- hexagonal strontium gold phosphide (SrAuP) (P6₃/mmc), substitutional Cd on the Au site (Cd_Au), 1 of 8 replaced: r²SCAN substitution energy 1.3 eV
- monoclinic CaGe₄O₉ (C2): r²SCAN mean electron mass 0.36 m_e